First-principles data

ordered In0.5Ga0.5As [P3m1, #156] was studied in PET-MAD-S 1.6 (machine-learned potential), where its min. optical phonon freq. at Γ (imag. as negative) equals 54.41 1/cm.

Within PET-MAD-S 1.6 (machine-learned potential), aluminum nitride [Fm-3m, #225] ((111) biaxial strain, ε = -1.6%) is found to have a min. optical phonon freq. at Γ (imag. as negative) of 486.8 1/cm.

Cd2ZnTe3 [Imm2, #44] (under uniaxial strain of +1.5% in the [001] direction, other dimensions fixed) was studied in PBEsol, where its min. optical phonon freq. at Γ (imag. as negative) equals 37.16 1/cm.

Within LDA, rutile-type iridium oxide is found to have a min. optical phonon freq. at Γ (imag. as negative) of 165.5 1/cm.

Within PBEsol, ordered Hf0.5Ti0.5O2 [I-4m2, #119] (at 2.5 GPa) is found to have a min. optical phonon freq. at Γ (imag. as negative) of -77.94 1/cm, a mean clamped-ion dielectric constant of 5.407, an orientationally averaged refractive index in the long-wavelength limit of 2.325 and a refractive index difference ne − no of -0.146. In experiments on Hf0.5Ti0.5O2 (orthorhombic, Pbcn), the refractive index is 2.08 (film, at 550 nm, as deposited, XPS Hf:Ti 0.48:0.52).

Within PBE, AlB2-type hafnium diboride [P6/mmm, #191] is found to have a min. optical phonon freq. at Γ (imag. as negative) of 437.2 1/cm.

Within PET-OMat-S+D3(BJ) (machine-learned potential), HfZrSe4 [C2/m] is found to have a min. optical phonon freq. at Γ (imag. as negative) of 62.94 1/cm.

ordered Ga0.5Al0.5P0.5Sb0.5 [Pmm2, #25] ((010) biaxial strain, ε = +2%) was studied in r2SCAN, where its min. optical phonon freq. at Γ (imag. as negative) equals 85.57 1/cm.

Within r2SCAN, L10 TiGa [P4/mmm] (-2.4% uniaxial strain along [001]) is found to have a min. optical phonon freq. at Γ (imag. as negative) of 210.4 1/cm.

Within PET-OMAD-S (machine-learned potential), ordered Mg0.25Hg0.25Zn0.5O [P3m1, #156] (sheared by +4.5% between the [0001] and [1-100] axes) is found to have a min. optical phonon freq. at Γ (imag. as negative) of 24.81 1/cm.

tetragonal SiS2 [I-42d] (+1.5% biaxial strain in the (001) plane) was studied in PBEsol, where its min. optical phonon freq. at Γ (imag. as negative) equals 112.9 1/cm.

L10 NiFe ((100) biaxial strain, ε = +3%) was studied in PBEsol, where its min. optical phonon freq. at Γ (imag. as negative) equals 188.1 1/cm.

CaSrTi2O6 [P4/mmm] was studied in PET-OMAD-S (machine-learned potential), where its min. optical phonon freq. at Γ (imag. as negative) equals -127.4 1/cm.

Within MACE-MPA-0 (machine-learned potential), ordered HgS0.8Se0.2 [Cm, #8] is found to have a min. optical phonon freq. at Γ (imag. as negative) of 22.52 1/cm.

Within PET-MAD-S 1.6 (machine-learned potential), ilmenite-type zinc metagermanate [R-3, #148] is found to have a min. optical phonon freq. at Γ (imag. as negative) of 133.1 1/cm.

Within SevenNet-l3i5 (machine-learned potential), HfZrSiN3 [P3m1] is found to have a min. optical phonon freq. at Γ (imag. as negative) of 112.3 1/cm.